Task: estimate the r2SCAN meta-GGA result for the La–W complex (La_Zr–W_Hf) in ZrHfO4 in Pc, No. 7 (polar orthorhombic phase, Hf and Zr in alternate (001) planes, charge +1) (remark: such values missed their lab check, which had only other elements).
Answer: Zr 3d binding energy shift relative to defect-free bulk in the initial-state approximation (single atom 3.1 Å from the defect centre) 0.23 eV

Task: estimate the r2SCAN+rVV10 result for the band of the O-H stretch of hydrogen-bonded OH bonded to two Hf (2 modes per cell) at the reacting site before the step O-H* + SiCl4 → O-SiCl3* + HCl on hydroxylated monoclinic HfO2(-111), with 2.3 terminal OH and 2.3 bridging OH per nm² (1.3 nm² cell) (remark: such values missed their lab check in r2SCAN+rVV10).
Answer: intensity-weighted band center in the harmonic approximation 3110 cm^-1 and harmonic frequency with H replaced by D 2269 cm^-1

Task: estimate the r2SCAN+rVV10 result for the ligand transfer F* + SiCl2(CH3)2 → Cl* + SiFCl(CH3)2, which hands Cl to a top Ga atom (originally bonded to 6 F) on GaF3(01-12) at its sixfold site (2.01 nm² cell) (remark: not checked against measurements).
Answer: adsorption energy before reaction (negative if bound) -1.11 eV, reaction energy from the separated reactants to the separated products -0.68 eV, E(adsorbed products) − E(separated reactants) -1.96 eV and product desorption energy 1.27 eV

Q: What does r2SCAN-D4//ωB97X-D3(BJ) give for the reactant complex of the gas-phase protolysis Rh(hfac)(CO)2 + N2H4 → Rh(NH2NH)(CO)2 + Hhfac (singlet; Hhfac: hexafluoroacetylacetone (enol), hfac: hexafluoroacetylacetonate) (remark: not checked against measurements)?
A: The enthalpy relative to the separated reactants at 298 K is -33.7 kJ/mol.

Task: estimate the RPBE ΔSCF on r2SCAN+rVV10 geometries result for a C atom (bonded to O and 2 C; one of 3 alike) of intact adsorbed Ir(acac)3 on pristine Ir(111) (coverage 0.63 per nm²) (remark: its lab check passed, but had no case like this; a charge-transfer final state, so the main line may lie higher).
Answer: BE(C 1s) relative to the Fermi edge with single-line experimental calibration 285.95 eV

Q: What does rev-vdW-DF2 give for AlH(CH3)2I* dissociating to AlH(CH3)2* + I* on Al/Cu-terminated η2-CuAl(001) (b < c < a) (remark: this method puts whole depositions too far uphill)?
A: The energy of reaction with all species adsorbed separately is -0.24 eV.

Q: What does r2SCAN meta-GGA give for Al3Ta in I4/mmm, No. 139 (D022 structure, in tension along [101], other stresses relaxed)?
A: The lateral strain ε_lat normal to the plane containing the load axis and [010] at 15% longitudinal tensile strain is -0.7 %, the lateral strain ε_lat normal to the plane containing the load axis and [010] at 17.5% longitudinal tensile strain is -0.3 % and the lateral strain ε_lat normal to the plane containing the load axis and [010] at 20% longitudinal tensile strain is 0.5 %.

Q: What does r2SCAN meta-GGA give for (V_N + Cl) near the interface of Al0.25Ga0.75N(0001) with overlying Al2O3 (1.5 Å into the Al0.25Ga0.75N from interface 1, the Ga face, (0001), of Al0.25Ga0.75N against Al2O3) (remark: one site in one model; not checked against measurements)?
A: The energy gain on capture of a free Cl atom (positive if bound) without change of the charge state 0 is 1.40 eV.

Task: estimate the rev-vdW-DF2 result for the bond-breaking step RhCl(CO)2* → Rh(CO)2* + chlorine adatom on rhodium (111) with a preadsorbed C2H5 density of 5.0 nm⁻² (1.01 nm² cell).
Answer: Rh–Cl distance in the transition state, breaking bond 2.85 Å, transition-state imaginary-mode wavenumber with immobile slab atoms, sign dropped 29 cm^-1, q_ads(TS), net Bader charge -0.61 e and ZPVE correction to the forward barrier height -0.02 eV

Task: estimate the r2SCAN on r2SCAN+rVV10 geometries result for a substrate-free ZrO2 film with a thickness of 6 cation layers, cut parallel to the (010) plane of the polar Pca21 crystal (polar axis c, with 2 HCl taken up on each face per 27 Å² cell) (remark: not checked against measurements; the bare film is only metastable).
Answer: ΔE per adsorbed HCl with respect to the clean film (negative when adsorption is favored) -1.797 eV

Task: estimate the HSE06 (relaxed in HSE06) result for a single H substituting for one O in amorphous In–Si oxide of composition In:Si = 14:1 (remark: a learned potential made the glass; not checked against measurements; in r2SCAN it would probably ionise first at some sites).
Answer: σ over sites of the lowest single-hop barrier for metal-bonded H to hydroxyl, charge +1 0.22 eV and lowest single-hop barrier, standard deviation over sites (q = +1, H moves among the metals) 0.28 eV

Q: What does r2SCAN + T-matrix and Boltzmann transport give for Sr on Si's site in zinc-blende GeSi in F-43m (ordered model, neutral, Sr relaxed off the site, like an interstitial beside a vacancy, 1e20 defects/cm³) (remark: this method missed its lab check; rough, as its electronic state depends on the k-points; the real, disordered material conducts heat much less well; rough, as an atom is too loosely held to be harmonic; sensitive to a small gap between the defect's levels)?
A: The average inverse relaxation time for phonon-defect scattering at 0.5 THz (force-constant change ΔK only) is 0.11 ns⁻¹, the average inverse relaxation time for phonon-defect scattering at 1 THz (force-constant change ΔK only) is 93 ns⁻¹, the average inverse relaxation time for phonon-defect scattering at 1.5 THz (force-constant change ΔK only) is 10 ns⁻¹, the average inverse relaxation time for phonon-defect scattering at 2 THz (force-constant change ΔK only) is 110 ns⁻¹, the average inverse relaxation time for phonon-defect scattering at 3 THz (force-constant change ΔK only) is 150 ns⁻¹ and the average inverse relaxation time for phonon-defect scattering at 4 THz (force-constant change ΔK only) is 110 ns⁻¹.

Task: estimate the RPBE//rev-vdW-DF2 result for the surface reaction Si3H8(ads) → SiH3SiH2SiH2(ads) + H(ads) on Ni/Si-terminated NiSi(111) initially covered with CO at 8.6 per nm² (1.16 nm² cell) (remark: the surface itself rearranges; the layer rearranges into a higher form than its reference, and a lower one may exist; the saddle is mainly another motion than the bond's breaking).
Answer: ETS − E(separately adsorbed products) 1.94 eV and TS energy vs. gas-phase reactant 1.86 eV

Q: What does r2SCAN meta-GGA give for an interstitial vanadium atom in bixbyite In2O3 in Ia-3, No. 206 (in the lowest form on its migration path) (remark: energies and stresses disagree on it; not checked against measurements)?
A: The Ω_rel for q = +3 with EF at the valence-band maximum is 11.6 Å^3 and the relaxation volume at charge +3, Fermi level at the bottom of the conduction band is 27.8 Å^3.

Q: What does harmonic transition-state theory on r2SCAN+rVV10//rev-vdW-DF2 give for Si3H8(ads) → SiH3SiH2SiH2(ads) + H(ads) on Si-terminated TaSi2(10-12), N(CH3)2-precovered at 3.9 nm⁻² (1.53 nm² cell) (remark: the same calculation in rev-vdW-DF2 missed its lab check on clean surfaces' barriers; the surface itself rearranges; the layer rearranges into a higher form than its reference, and a lower one may exist; an adsorbed state may be short-lived)?
A: The log10 of the reverse reaction rate per site in s⁻¹ at unit coverages and 300 °C is 5.6.

Q: What does r2SCAN meta-GGA give for an ordered alloy with Be on 1 of 16 Ge sites in Ge in Fd-3m, No. 227 (neutral Ge15Be cell of symmetry F-43m) (remark: good to about 1 Å³)?
A: The volume difference from the pure host crystal per beryllium atom is -11.1 Å^3.

Q: What does r2SCAN+rVV10 give for the band of the symmetric C-H stretch of CH3 bonded to Si (3 modes per cell) at the reacting site before the step O-SiMe3* + AlCl3 → O-AlCl2* + SiMe3Cl (earlier: SiMe3(NMe2) binds at O-H and loses NMe2 as HNMe2) on α-cristobalite SiO2(101) with 4.9 single silanols per nm² (1.6 nm² cell) (remark: not checked against measurements)?
A: The IR band intensity per simulation cell (electric field along the surface normal) is 2.1 km/mol.

Task: estimate the HSE06 + one-dimensional multiphonon theory result for the Zn vacancy in ZnTe (net spin 1 μB at charge -1 and 0 μB at charge -2) (remark: from an extrapolated curve; other routes probably dominate; such values missed their lab check badly, and real capture can be far faster).
Answer: σp (direct multiphonon, 300 K, q = -2) 1.8e-16 cm², σp (direct multiphonon, 150 K, q = -2) 3.1e-18 cm², σp (direct multiphonon, 450 K, q = -2) 1.7e-15 cm², nonradiative hole capture coefficient at 300 K, direct multiphonon emission, for a centre initially in charge state -2 2.5e-09 cm³/s and activation energy of the hole capture cross section near 300 K for charge state -2 0.16 eV

Task: estimate the r2SCAN meta-GGA result for Ge (Fd-3m) doped with 1.56 at.% substitutional Be (6.8×10²⁰ cm⁻³) (periodic array of neutral dopants, at the undoped r2SCAN lattice, no spin-orbit coupling, conduction band edge taken at L) (remark: the same calculation in HSE06 missed its lab check).
Answer: increase in the optical gap ΔEg,opt (undoped host, equal hole density in jellium) 0.915 eV, hole optical effective mass (undoped host, same hole concentration, jellium background) 0.319 m_0 and unscreened intraband plasma energy ħω_p of the undoped host cell charged with an equal number of holes in jellium 2.43 eV

Task: estimate the RPBE result for Ni-for-Al substitution at the (211) twin boundary in θ-CuAl2 (one solute atom per 0.74 nm²) (remark: not checked against measurements).
Answer: Rice-Wang embrittlement energy per solute atom, signed negative for embrittlers and positive for cohesion enhancers, solute at its lowest-energy site on either fracture surface -0.06 eV

Task: estimate the r2SCAN on HSE06 geometries result for a Rh atom occupying a Si lattice site in β-Si3N4 (charge 0, spin 1/2, about Cs symmetry, nucleus: N with 3 Si at 1.72 Å, 4.41 Å from the atom with the most spin).
Answer: ¹⁴N NQCC -2.09 MHz and local spin population from Voronoi analysis 0.019 electrons

Q: What does LAK on r2SCAN geometries give for an In atom (bonded to 4 O; to 5 O without the defect; 2.37 Å from the defect) at an O vacancy (charge +2; the missing O was bonded to 4 In; nearest metals In at 2.4 Å, In at 2.5 Å, In at 2.5 Å, In at 2.7 Å and Zn at 3.5 Å) in amorphous In-Zn-O with In:Zn = 2:1 (remark: such values missed their lab check, which had only other elements; a learned potential made the glass)?
A: The ¹¹⁵In nuclear quadrupole coupling constant (C_Q) is 168 MHz.

Q: What does ωB97M-V/C-PCM//B3LYP-D4 give for the aqueous reaction H5FO9Si6 (SMILES F[Si]12O[SiH]3O[SiH]4O[SiH](O3)O[SiH](O[SiH](O4)O1)O2) + H3PO4 → H8FO13PSi6 (SMILES O=P(O)(O)O[Si]1(F)O[SiH]2O[SiH]3O[SiH](O)O[SiH](O3)O[SiH](O2)O1) (undissociated molecules at 1 mol/L in pure water, no explicit solvent) (remark: checked against only a few measurements)?
A: The reaction free energy at 25 °C is 28.8 kJ/mol.

Task: estimate the rev-vdW-DF2 result for the bond-breaking step that turns adsorbed SiCl2CH3 into adsorbed SiClCH3 plus chlorine adatom on Si/Ti-terminated Ti5Si3(0001) (remark: not checked against measurements; the program warned about an electronic state).
Answer: energy of reaction with all species adsorbed separately -1.19 eV